First-principles data

[LDA] CdHgZn5Se7 in R3m (remark: doubtful: it includes the strain energy of another functional's geometry): energy of formation = -0.49 eV per atom